r2SCAN meta-GGA predicts that HfAl5 in Cmmm (+2% uniaxial strain along [001]) has a lowest optical phonon at the zone centre (negative if imaginary) of 161.7 cm⁻¹.
r2SCAN meta-GGA predicts that Bi4O7 in P-1 (+1% biaxial strain in the (001) plane) has a lowest optical phonon at the zone centre (negative if imaginary) of 46.00 cm⁻¹, a mean electronic relative permittivity of 6.056 and a long-wavelength refractive index (mean over directions) of 2.461.
DFT-LDA predicts that InGaSe2 in P3m1 (at 2 GPa) has a lowest optical phonon at the zone centre (negative if imaginary) of 25.36 cm⁻¹.
PET-OMat-S+D3(BJ) (machine-learned potential) predicts that BeZn4Se5 in I-4 has a lowest optical phonon at the zone centre (negative if imaginary) of 77.65 cm⁻¹, a mean lattice thermal conductivity at 300 K of 12.60 W/(m K), a lattice thermal conductivity across the c axis at 300 K of 12.79 W/(m K), a lattice thermal conductivity along the c axis at 300 K of 12.22 W/(m K) and a mean lattice thermal conductivity at 300 K with a single isotope of each element of 13.13 W/(m K).
r2SCAN+rVV10 predicts that HfZrPtSe6 in P3m1 (-0.5% biaxial strain in the (0001) plane) has a lowest optical phonon at the zone centre (negative if imaginary) of 19.79 cm⁻¹.
r2SCAN meta-GGA predicts that Cu3AsS4 in P-43m (remark: doubtful) has a lowest optical phonon at the zone centre (negative if imaginary) of 79.03 cm⁻¹.
PET-OMAD-S (machine-learned potential) gives HfTi3CN3 in Pm-3m a lowest optical phonon at the zone centre (negative if imaginary) of 193.5 cm⁻¹.
GGA-PBEsol predicts that Ba2NbSnO6 in Fm-3m has a lowest optical phonon at the zone centre (negative if imaginary) of -117.5 cm⁻¹.
GGA-PBEsol gives ScGaN2 in P4/nmm a lowest optical phonon at the zone centre (negative if imaginary) of -87.07 cm⁻¹.
r2SCAN meta-GGA predicts that Hf4InGa in C2/m has a lowest optical phonon at the zone centre (negative if imaginary) of 43.19 cm⁻¹.
r2SCAN+D3(BJ) gives TiSnTaSe6 in P3m1 (-1% biaxial strain in the (10-10) plane) a lowest optical phonon at the zone centre (negative if imaginary) of 20.90 cm⁻¹.
r2SCAN meta-GGA gives BaCaGa4O8 in Imm2 (at 15 GPa) a lowest optical phonon at the zone centre (negative if imaginary) of 110.5 cm⁻¹, a mean electronic relative permittivity of 3.412 and a long-wavelength refractive index (mean over directions) of 1.847.
GGA-PBEsol gives MgAl2Se4 in I422 a lowest optical phonon at the zone centre (negative if imaginary) of -110.8 cm⁻¹.
DFT-LDA gives tin(II) bromide (SnBr2) in C2/m a lowest optical phonon at the zone centre (negative if imaginary) of 29.05 cm⁻¹.
PET-OMat-S (machine-learned potential) predicts that Cd2Hg2ZnSe5 in R3m has a lowest optical phonon at the zone centre (negative if imaginary) of 20.07 cm⁻¹, a mean lattice thermal conductivity at 300 K of 1.170 W/(m K), a lattice thermal conductivity across the c axis at 300 K of 1.340 W/(m K), a lattice thermal conductivity along the c axis at 300 K of 0.828 W/(m K) and a mean lattice thermal conductivity at 300 K with a single isotope of each element of 1.177 W/(m K).
GGA-PBEsol gives Mg2BeHgZn2Te6 in C2 a lowest optical phonon at the zone centre (negative if imaginary) of 33.11 cm⁻¹.
HSE06 hybrid DFT gives BaLiIn3 in I-4m2 a lowest optical phonon at the zone centre (negative if imaginary) of 51.96 cm⁻¹.
optB88-vdW predicts that TiSi2-type titanium digermanide has a lowest optical phonon at the zone centre (negative if imaginary) of 64.62 cm⁻¹.
WC predicts that ZrAuAl in F-43m has a lowest optical phonon at the zone centre (negative if imaginary) of 195.3 cm⁻¹.
HSE06 hybrid DFT gives L21 ScCo2Sn (at 15 GPa) (remark: doubtful) a lowest optical phonon at the zone centre (negative if imaginary) of 182.7 cm⁻¹.
GGA-PBEsol gives Sr2AlNbO6 in I4/m a lowest optical phonon at the zone centre (negative if imaginary) of 17.98 cm⁻¹, a mean electronic relative permittivity of 4.637, a long-wavelength refractive index (mean over directions) of 2.153 and a birefringence (extraordinary less ordinary index) of 0.001.
SevenNet-0 (machine-learned potential) predicts that CrVCoSi in F-43m has a lowest optical phonon at the zone centre (negative if imaginary) of -37.03 cm⁻¹.
GGA-PBEsol predicts that PtAu3 in C2/m (-2.4% biaxial strain in the (001) plane) has a lowest optical phonon at the zone centre (negative if imaginary) of 69.72 cm⁻¹.
MACE-MPA-0 (machine-learned potential) predicts that Y2Au3Zn in R-3m has a lowest optical phonon at the zone centre (negative if imaginary) of -31.41 cm⁻¹.
r2SCAN meta-GGA gives 2H-ScCuO2 (+3.38% shear strain between [0001] and [11-20]) a lowest optical phonon at the zone centre (negative if imaginary) of 48.01 cm⁻¹.
GGA-PBEsol gives HgBe4S5 in I-4m2 (-1% uniaxial strain along [110]) a lowest optical phonon at the zone centre (negative if imaginary) of 32.64 cm⁻¹, a mean electronic relative permittivity of 6.255 and a long-wavelength refractive index (mean over directions) of 2.501.
HSE06 hybrid DFT predicts that Nb8AsP7 in Cmm2 has a lowest optical phonon at the zone centre (negative if imaginary) of 94.62 cm⁻¹.
r2SCAN meta-GGA predicts that Cd6S2Te3Se in Cm has a lowest optical phonon at the zone centre (negative if imaginary) of 25.58 cm⁻¹.
PET-OMat-S (machine-learned potential) gives Li2ZrP2 in P-3m1 a lowest optical phonon at the zone centre (negative if imaginary) of 145.4 cm⁻¹.
GGA-PBEsol predicts that In3Al2P2As3 in R3m (-0.5% biaxial strain in the (0001) plane) has a lowest optical phonon at the zone centre (negative if imaginary) of 34.28 cm⁻¹.
r2SCAN meta-GGA gives Nb2B in R-3m a lowest optical phonon at the zone centre (negative if imaginary) of -120.3 cm⁻¹.
r2SCAN meta-GGA predicts that In2Al5As4Bi3 in R3m (+1.6% uniaxial strain along [1-100], other dimensions held) has a lowest optical phonon at the zone centre (negative if imaginary) of 19.06 cm⁻¹.